La5CSe4 [I4]
functional: r2SCAN+rVV10
elastic constant (C16): -23.7 GPa

Ag2PdF4 [P21/c]
functional: r2SCAN
elastic constant (C44): 17.9 GPa
elastic constant (C55): 14.0 GPa
elastic constant (C66): 16.0 GPa
elastic constant (C15): 5.1 GPa
elastic constant (C25): 0.5 GPa
elastic constant (C35): 11.7 GPa

TiPd4Pt [Cmmm]
functional: r2SCAN
elastic constant (C11): 266 GPa
elastic constant (C12): 168 GPa
elastic constant (C13): 169 GPa
elastic constant (C22): 270 GPa
elastic constant (C23): 158 GPa
elastic constant (C33): 270 GPa

Al₃Pt₁₂Mo [P4/mmm]
functional: r2SCAN
elastic constant (C11): 353 GPa
elastic constant (C12): 202 GPa
elastic constant (C13): 200 GPa
elastic constant (C33): 350 GPa
elastic constant (C44): 112 GPa
elastic constant (C66): 118 GPa

CBrF₃ [P2₁/c]
functional: r2SCAN+rVV10
elastic constant (C44): 3.8 GPa
elastic constant (C55): 3.3 GPa
elastic constant (C66): 6.2 GPa
elastic constant (C15): -0.1 GPa
elastic constant (C25): -0.9 GPa
elastic constant (C35): 0.0 GPa

Ga₂In₃Mg₂ [P1̄]
functional: r2SCAN
elastic constant (C24): -8.0 GPa
elastic constant (C25): -3.7 GPa
elastic constant (C26): 1.9 GPa
elastic constant (C34): -3.3 GPa
elastic constant (C35): 3.1 GPa
elastic constant (C36): -5.8 GPa

C₁₀H₁₂O₄ [P1̄]
functional: r2SCAN+rVV10
elastic constant (C44): 3.7 GPa
elastic constant (C55): 23.9 GPa
elastic constant (C66): 5.5 GPa
elastic constant (C14): 0.1 GPa
elastic constant (C15): -16.4 GPa
elastic constant (C16): 0.9 GPa

CuCsAs [C2/m]
functional: r2SCAN+rVV10
elastic constant (C11): 37.7 GPa
elastic constant (C12): 6.9 GPa
elastic constant (C13): 17.6 GPa
elastic constant (C22): 100 GPa
elastic constant (C23): 7.0 GPa
elastic constant (C33): 36.5 GPa

Pd₂Ni [I4/mmm]
functional: r2SCAN
elastic constant (C11): 284 GPa
elastic constant (C12): 118 GPa
elastic constant (C13): 165 GPa
elastic constant (C33): 232 GPa
elastic constant (C44): 107 GPa
elastic constant (C66): 61.1 GPa

ordered VW₁.₅Mo₀.₅ [C2/m]
functional: r2SCAN
elastic constant (C11): 456 GPa
elastic constant (C12): 171 GPa
elastic constant (C13): 182 GPa
elastic constant (C22): 463 GPa
elastic constant (C23): 172 GPa
elastic constant (C33): 452 GPa

AuRhNbTa [P4mm]
functional: r2SCAN
remark: elastically unstable
elastic constant (C11): 229 GPa
elastic constant (C12): 253 GPa
elastic constant (C13): 179 GPa
elastic constant (C33): 228 GPa
elastic constant (C44): 109 GPa
elastic constant (C66): 88.0 GPa

AlFe₃Hf₂ [P6₃/mmc]
functional: r2SCAN
elastic constant (C11): 303 GPa
elastic constant (C12): 77.7 GPa
elastic constant (C13): 64.3 GPa
elastic constant (C33): 280 GPa
elastic constant (C44): 65.3 GPa

C₇H₁₁NO₄ [P2₁]
functional: r2SCAN+rVV10
elastic constant (C46): 3.4 GPa

Ba₃Ge₂N₂ [P2₁/m]
functional: r2SCAN+rVV10
elastic constant (C44): 25.1 GPa
elastic constant (C55): 25.7 GPa
elastic constant (C66): 15.0 GPa
elastic constant (C15): -3.6 GPa
elastic constant (C25): -2.5 GPa
elastic constant (C35): -1.7 GPa

FeCo₂Si [P4/mmm]
functional: r2SCAN
elastic constant (C11): 276 GPa
elastic constant (C12): 166 GPa
elastic constant (C13): 166 GPa
elastic constant (C33): 338 GPa
elastic constant (C44): 139 GPa
elastic constant (C66): 139 GPa

C₅H₁₁MnNO₆ [Cc]
functional: r2SCAN+U+rVV10
elastic constant (C46): -5.9 GPa

SrNb5Se8 [C2/m]
functional: r2SCAN
elastic constant (C44): 39.5 GPa
elastic constant (C55): 49.5 GPa
elastic constant (C66): 45.8 GPa
elastic constant (C15): 4.9 GPa
elastic constant (C25): 6.2 GPa
elastic constant (C35): 17.2 GPa

Zn₂PdMgLa [Imm2]
functional: r2SCAN
elastic constant (C44): 33.2 GPa
elastic constant (C55): 29.6 GPa
elastic constant (C66): 24.0 GPa

W₂TiScC₃ [Cm]
functional: r2SCAN
elastic constant (C11): 323 GPa
elastic constant (C12): 127 GPa
elastic constant (C13): 175 GPa
elastic constant (C22): 379 GPa
elastic constant (C23): 83.3 GPa
elastic constant (C33): 502 GPa

C₇H₁₄Br₂O₃ [Pmn2₁]
functional: r2SCAN+rVV10
elastic constant (C44): 3.5 GPa
elastic constant (C55): 6.8 GPa
elastic constant (C66): 2.2 GPa

GaInCa₂F₈ [P2/m]
functional: r2SCAN
elastic constant (C46): 7.2 GPa

Ni₂MgTeO₆ [P2₁/c]
functional: r2SCAN+U
elastic constant (C46): -2.7 GPa

Sc₃Te₂S₂ [C2/m]
functional: r2SCAN
elastic constant (C46): 3.2 GPa

Mo₁₆YO₄₄ [P1]
functional: r2SCAN+U
elastic constant (C45): 0.5 GPa
elastic constant (C46): -2.2 GPa
elastic constant (C56): 2.5 GPa

Ga₉In₂Ag [P4/mmm]
functional: r2SCAN
remark: elastically unstable
elastic constant (C11): 74.0 GPa
elastic constant (C12): 46.1 GPa
elastic constant (C13): 46.0 GPa
elastic constant (C33): 53.5 GPa
elastic constant (C44): -1.1 GPa
elastic constant (C66): 12.0 GPa

Al₂Au₈Mg [C2/m]
functional: r2SCAN
elastic constant (C11): 152 GPa
elastic constant (C12): 120 GPa
elastic constant (C13): 98.7 GPa
elastic constant (C22): 169 GPa
elastic constant (C23): 123 GPa
elastic constant (C33): 169 GPa

Pt₃RhGe₄ [Pm]
functional: r2SCAN
elastic constant (C44): 84.3 GPa
elastic constant (C55): 91.1 GPa
elastic constant (C66): 73.4 GPa
elastic constant (C15): 0.7 GPa
elastic constant (C25): -1.2 GPa
elastic constant (C35): 0.7 GPa

Ga₂Cu₂LaCa [P3̄m1]
functional: r2SCAN
elastic constant (C11): 108 GPa
elastic constant (C12): 59.5 GPa
elastic constant (C13): 47.2 GPa
elastic constant (C33): 58.9 GPa
elastic constant (C44): 31.7 GPa
elastic constant (C14): -2.2 GPa

AlY₂Ge₆ [C2/m]
functional: r2SCAN
elastic constant (C11): 115 GPa
elastic constant (C12): 80.0 GPa
elastic constant (C13): 47.0 GPa
elastic constant (C22): 128 GPa
elastic constant (C23): 39.9 GPa
elastic constant (C33): 160 GPa

PtCaSr₂Ba [P4/mmm]
functional: r2SCAN
elastic constant (C11): 47.4 GPa
elastic constant (C12): 11.0 GPa
elastic constant (C13): 13.4 GPa
elastic constant (C33): 43.2 GPa
elastic constant (C44): 11.7 GPa
elastic constant (C66): 10.0 GPa

TiRb₂Si₆O₁₅ [Cc]
functional: r2SCAN
elastic constant (C46): -8.2 GPa

monoclinic WNiO₄
functional: r2SCAN+U
elastic constant (C44): 87.4 GPa
elastic constant (C55): 96.3 GPa
elastic constant (C66): 55.9 GPa
elastic constant (C15): 12.1 GPa
elastic constant (C25): -3.3 GPa
elastic constant (C35): 34.6 GPa